First-principles data

Q: What does r²SCAN+rVV10 with HSE06 band edges give for R-3m LiCoO2(10-14) on I-4 ZnIn2Te4(100)?
A: The valence band offset E<sub>v</sub>(LiCoO<sub>2</sub>) − E<sub>v</sub>(ZnIn<sub>2</sub>Te<sub>4</sub>) is -0.454 eV and the conduction band offset E<sub>c</sub>(LiCoO<sub>2</sub>) − E<sub>c</sub>(ZnIn<sub>2</sub>Te<sub>4</sub>) is 2.35 eV.

Q: What does r²SCAN+rVV10 with HSE06 band edges give for SrMg<sub>2</sub>Sb<sub>2</sub>(0001) [P-3m1]/CdS(10-10) [P6<sub>3</sub>mc]?
A: The valence band offset E<sub>v</sub>(SrMg<sub>2</sub>Sb<sub>2</sub>) − E<sub>v</sub>(CdS) is 1.39 eV and the conduction band offset E<sub>c</sub>(SrMg<sub>2</sub>Sb<sub>2</sub>) − E<sub>c</sub>(CdS) is 0.491 eV.

Q: What does r²SCAN+rVV10 with HSE06 band edges give for MnO(100) [Fm-3m]/CuGaO<sub>2</sub>(01-12) [R-3m]?
A: The valence band offset E<sub>v</sub>(MnO) − E<sub>v</sub>(CuGaO<sub>2</sub>) is -0.587 eV and the conduction band offset E<sub>c</sub>(MnO) − E<sub>c</sub>(CuGaO<sub>2</sub>) is -0.0178 eV.

Q: What does r²SCAN+rVV10 with HSE06 band edges give for GdAlO<sub>3</sub>(110) [Pnma]/K<sub>2</sub>Se(111) [Fm-3m] (remark: 4f levels left out)?
A: The valence band offset E<sub>v</sub>(GdAlO<sub>3</sub>) − E<sub>v</sub>(K<sub>2</sub>Se) is -2.95 eV and the conduction band offset E<sub>c</sub>(GdAlO<sub>3</sub>) − E<sub>c</sub>(K<sub>2</sub>Se) is 0.923 eV.

Task: estimate the r²SCAN+rVV10 with HSE06 band edges result for SrHBr(001) [P4/nmm]/MgO(100) [Fm-3m].
Answer: valence band offset E<sub>v</sub>(SrHBr) − E<sub>v</sub>(MgO) -0.874 eV and conduction band offset E<sub>c</sub>(SrHBr) − E<sub>c</sub>(MgO) -2.79 eV

Task: estimate the r²SCAN+rVV10 with HSE06 band edges result for I41/a HfGeO4(001) on Pmn21 AgCd2GaS4(100).
Answer: valence band offset E<sub>v</sub>(HfGeO<sub>4</sub>) − E<sub>v</sub>(AgCd<sub>2</sub>GaS<sub>4</sub>) -2.32 eV and conduction band offset E<sub>c</sub>(HfGeO<sub>4</sub>) − E<sub>c</sub>(AgCd<sub>2</sub>GaS<sub>4</sub>) 1.69 eV

Task: estimate the r²SCAN+rVV10 with HSE06 band edges result for F-43m GaAs(110) on I4/mmm Ba2ZrO4(001).
Answer: valence band offset E<sub>v</sub>(GaAs) − E<sub>v</sub>(Ba<sub>2</sub>ZrO<sub>4</sub>) 1.95 eV and conduction band offset E<sub>c</sub>(GaAs) − E<sub>c</sub>(Ba<sub>2</sub>ZrO<sub>4</sub>) -1.35 eV

Q: What does r²SCAN+rVV10 with HSE06 band edges give for AlN(10-10) [P6<sub>3</sub>mc]/RbLuS<sub>2</sub>(10-11) [R-3m]?
A: The valence band offset E<sub>v</sub>(AlN) − E<sub>v</sub>(RbLuS<sub>2</sub>) is -0.333 eV and the conduction band offset E<sub>c</sub>(AlN) − E<sub>c</sub>(RbLuS<sub>2</sub>) is 2.08 eV.